When In2BAsSb2 [Pm] is calculated with GGA-PBE, the crystal density is 5.603 g/cc, the nearest-neighbor distance averaged over all atoms is 2.459 Å, the lattice parameter a is 7.509 Å, the b is 4.194 Å, the unit-cell parameter c is 10.52 Å and the interaxial angle β in the conventional cell is 91.59 degrees.

We ran GGA-PBEsol on HfRu2TiO8 [P4mm] and found that its crystal density is 8.131 g/cc, its nearest-neighbor distance averaged over all atoms is 2.087 Å, its lattice parameter a is 3.427 Å, its unit-cell parameter c is 9.675 Å and its mean distance between the ruthenium site and the 4 closest atoms is 2.082 Å.

When Ru [Fm-3m] is calculated with GGA-PBEsol, the crystal density is 12.57 g/cc, the nearest-neighbor distance averaged over all atoms is 2.663 Å, the lattice parameter a is 3.766 Å and the mean distance between the ruthenium site and the 12 closest atoms is 2.663 Å. As measured, Ru (P63/mmc) has a density of 12.2 g/cm³ (at STP).

When MoCrN2 [P3m1] is calculated with GGA-PBE (remark: doubtful), the crystal density is 7.980 g/cc, the nearest-neighbor distance averaged over all atoms is 2.086 Å, the lattice parameter a is 2.790 Å, the unit-cell parameter c is 10.86 Å and the mean distance between the chromium site and the 6 closest atoms is 2.055 Å.

We ran GGA-PBEsol on HfSiC2 [R3m] and found that its crystal density is 7.384 g/cc, its nearest-neighbor distance averaged over all atoms is 1.964 Å, its lattice parameter a is 3.281 Å, its unit-cell parameter c is 16.68 Å and its mean distance between the hafnium site and the 4 closest atoms is 2.121 Å.

We ran GGA-PBE on KLaTi2O6 [Pmm2] and found that its crystal density is 4.975 g/cc, its nearest-neighbor distance averaged over all atoms is 2.066 Å, its lattice parameter a is 3.926 Å, its b is 7.856 Å, its unit-cell parameter c is 4.001 Å and its mean distance between the titanium site and the 6 closest atoms is 1.987 Å.

We ran GGA-PBEsol on Sc2Eu2CAs2 [P-6m2] and found that its crystal density is 5.703 g/cc, its nearest-neighbor distance averaged over all atoms is 2.577 Å, its lattice parameter a is 3.950 Å, its unit-cell parameter c is 11.98 Å and its mean distance between the europium site and the 4 closest atoms is 2.834 Å.

We ran GGA-PBEsol on HfZr3Se8 [Cmmm] and found that its crystal density is 6.554 g/cc, its nearest-neighbor distance averaged over all atoms is 2.803 Å, its lattice parameter a is 9.184 Å, its b is 13.04 Å, its unit-cell parameter c is 4.587 Å and its mean distance between the selenium site and the 4 closest atoms is 2.815 Å.

We ran GGA-PBEsol on CdMnTe2 [R3m] (remark: not the ground state) and found that its crystal density is 5.438 g/cc, its nearest-neighbor distance averaged over all atoms is 2.723 Å, its lattice parameter a is 4.522 Å, its unit-cell parameter c is 21.86 Å and its mean distance between the cadmium site and the 4 closest atoms is 2.805 Å.

We ran GGA-PBEsol on Sn2MnZr [Pmm2] (ferromagnetic (010) planes stacked antiferromagnetically) and found that its crystal density is 7.926 g/cc and its nearest-neighbor distance averaged over all atoms is 2.861 Å.

We ran GGA-PBEsol on Lu2TaNbO8 [P2] and found that its crystal density is 8.872 g/cc, its nearest-neighbor distance averaged over all atoms is 1.966 Å, its lattice parameter a is 5.052 Å, its b is 5.356 Å, its unit-cell parameter c is 5.230 Å and its interaxial angle β in the conventional cell is 96.19 degrees.

We ran GGA-PBEsol on GaCuCaP2 [I-4m2] and found that its crystal density is 4.437 g/cc, its nearest-neighbor distance averaged over all atoms is 2.562 Å, its lattice parameter a is 3.754 Å, its unit-cell parameter c is 12.49 Å and its mean distance between the calcium site and the 8 closest atoms is 3.090 Å.

We ran GGA-PBE on Ba3CdNb2O9 [P-3m1] and found that its crystal density is 6.349 g/cc, its nearest-neighbor distance averaged over all atoms is 2.187 Å, its lattice parameter a is 5.932 Å, its unit-cell parameter c is 7.330 Å and its mean distance between the niobium site and the 6 closest atoms is 2.018 Å.

When ZrSi6C7 [R3m] is calculated with GGA-PBE, the crystal density is 3.614 g/cc, the nearest-neighbor distance averaged over all atoms is 1.919 Å, the lattice parameter a is 3.150 Å, the unit-cell parameter c is 55.16 Å and the mean distance between the zirconium site and the 4 closest atoms is 2.132 Å.

When GeBiInSe4 [I-4m2] is calculated with GGA-PBEsol, the crystal density is 6.671 g/cc, the nearest-neighbor distance averaged over all atoms is 2.785 Å, the lattice parameter a is 5.681 Å, the unit-cell parameter c is 10.99 Å and the mean distance between the indium site and the 6 closest atoms is 2.808 Å.

We ran GGA-PBEsol on CuPtCo [P3m1] and found that its crystal density is 13.96 g/cc, its nearest-neighbor distance averaged over all atoms is 2.525 Å, its lattice parameter a is 2.636 Å, its unit-cell parameter c is 6.276 Å and its mean distance between the copper site and the 12 closest atoms is 2.608 Å.

We ran r²SCAN on Al5W [P6_322] and found that its crystal density is 5.854 g/cc, its nearest-neighbor distance averaged over all atoms is 2.735 Å, its lattice parameter a is 4.865 Å, its unit-cell parameter c is 8.823 Å and its mean distance between the tungsten site and the 12 closest atoms is 2.770 Å. In the lab, Al5W (δ, hexagonal, P63) shows a density of 5.71 g/cm³ (X-ray).

We ran r²SCAN on SnGe [P6_3mc] and found that its crystal density is 5.530 g/cc, its nearest-neighbor distance averaged over all atoms is 2.649 Å, its lattice parameter a is 4.317 Å, its unit-cell parameter c is 7.119 Å and its smallest separation between any tin atom and another atom is 2.649 Å.

When TiRuLa2O6 [Fm-3m] is calculated with DFT-LDA, the crystal density is 7.439 g/cc, the nearest-neighbor distance averaged over all atoms is 2.079 Å, the lattice parameter a is 7.757 Å and the mean distance between the titanium site and the 6 closest atoms is 1.905 Å.

We ran DFT-LDA on Ag3Sb [Pm-3m] and found that its crystal density is 10.34 g/cc, its nearest-neighbor distance averaged over all atoms is 2.935 Å, its lattice parameter a is 4.151 Å and its mean distance between the silver site and the 12 closest atoms is 2.935 Å. In experiments on Ag3Sb (dyscrasite), the density is 9.74 g/cm³ (given as specific gravity).

When Zn3Mg5S8 [R3m] is calculated with GGA-PBE, the crystal density is 3.390 g/cc, the nearest-neighbor distance averaged over all atoms is 2.588 Å, the lattice parameter a is 3.645 Å, the unit-cell parameter c is 73.34 Å and the mean distance between the sulfur site and the 6 closest atoms is 2.601 Å.

When ZrNb2Si3O12 [P1] is calculated with GGA-PBEsol, the crystal density is 3.226 g/cc, the nearest-neighbor distance averaged over all atoms is 1.693 Å, the lattice parameter a is 5.750 Å, the b is 5.855 Å, the unit-cell parameter c is 8.624 Å and the mean distance between the niobium site and the 4 closest atoms is 1.914 Å.

When Zr4C3N [Pm-3m] is calculated with GGA-PBEsol, the crystal density is 6.918 g/cc, the nearest-neighbor distance averaged over all atoms is 2.318 Å, the lattice parameter a is 4.635 Å and the mean distance between the zirconium site and the 6 closest atoms is 2.318 Å.

When InBN2 [Cm] is calculated with GGA-PBE, the crystal density is 6.141 g/cc, the nearest-neighbor distance averaged over all atoms is 1.744 Å, the lattice parameter a is 11.19 Å, the b is 2.999 Å, the unit-cell parameter c is 5.523 Å and the interaxial angle β in the conventional cell is 116.3 degrees.

When VCoO4 [Cmmm] is calculated with GGA-PBE, the crystal density is 5.175 g/cc, the nearest-neighbor distance averaged over all atoms is 1.883 Å, the lattice parameter a is 6.230 Å, the b is 6.312 Å, the unit-cell parameter c is 2.837 Å and the mean distance between the cobalt site and the 6 closest atoms is 1.882 Å.

When TiTaS3Te [P3m1] is calculated with PBE+D3(BJ), the crystal density is 6.231 g/cc, the nearest-neighbor distance averaged over all atoms is 2.496 Å, the lattice parameter a is 3.360 Å, the unit-cell parameter c is 12.33 Å and the mean distance between the tantalum site and the 6 closest atoms is 2.480 Å.

When SnRh2Li [Fm-3m] is calculated with GGA-PBEsol, the crystal density is 9.620 g/cc, the nearest-neighbor distance averaged over all atoms is 2.649 Å, the lattice parameter a is 6.117 Å and the mean distance between the rhodium site and the 8 closest atoms is 2.649 Å.

We ran GGA-PBE on Al7InP5As3 [Cm] and found that its crystal density is 3.156 g/cc, its nearest-neighbor distance averaged over all atoms is 2.410 Å, its lattice parameter a is 26.16 Å, its b is 3.991 Å, its unit-cell parameter c is 6.912 Å and its interaxial angle β in the conventional cell is 95.02 degrees.

When Hf2CaBaO6 [Pmm2] is calculated with GGA-PBEsol, the crystal density is 7.501 g/cc, the nearest-neighbor distance averaged over all atoms is 2.147 Å, the lattice parameter a is 4.098 Å, the b is 5.801 Å, the unit-cell parameter c is 5.870 Å and the mean distance between the hafnium site and the 6 closest atoms is 2.063 Å.

When GeScSb3Te7 [P3m1] is calculated with rev-vdW-DF2, the crystal density is 6.120 g/cc, the nearest-neighbor distance averaged over all atoms is 2.978 Å, the lattice parameter a is 4.255 Å, the unit-cell parameter c is 23.82 Å and the mean distance between the scandium site and the 6 closest atoms is 2.957 Å.

We ran GGA-PBE on BiGaO3 [R-3c] and found that its crystal density is 9.012 g/cc, its nearest-neighbor distance averaged over all atoms is 2.078 Å, its lattice parameter a is 5.589 Å, its unit-cell parameter c is 13.35 Å and its mean distance between the bismuth site and the 3 closest atoms is 2.353 Å.

When body-centered cubic Nb is calculated with GGA-PBE, the crystal density is 8.517 g/cc, the nearest-neighbor distance averaged over all atoms is 2.866 Å, the lattice parameter a is 3.309 Å and the mean distance between the niobium site and the 8 closest atoms is 2.866 Å. In the lab, it shows a density of 8.57 g/cm³ (bc cubic, 293 K) and a = 3.3 Å (293 K, X-ray diffraction).